DFT results

In2Cu2Ni2ZrHf in P-4m2 / r²SCAN / volume: 15.7 Å³ per atom
Gd2NBr2 in P-3m1 / r2SCAN+rVV10 / volume: 23.0 Å³ per atom
Ti3CuLa2Sr2O12 in P4/mmm / r²SCAN / volume: 12.6 Å³ per atom
W2V3Ti2 in R-3m / r²SCAN / volume: 15.2 Å³ per atom